Computed values

cubic K3Bi (Fm-3m)
functional: HSE06
theoretical lowest direct band-gap energy E_dir: 0.745 eV